interstitial H in amorphous InGaZnO4 of low density (5.53 g/cm³) (168-atom sample no. 3) was studied in HSE06 (relaxed in HSE06) (remark: a learned potential made the glass; not checked against measurements; the RPA puts such levels lower in energy), where its (+1/-1) transition level below the conduction band minimum (most stable site for each charge state, hydride only for charge -1) equals -0.75 eV and its depth of the thermodynamic transition level ε(+1/-1) below the CBM, using the most stable site for each charge equals -0.47 eV.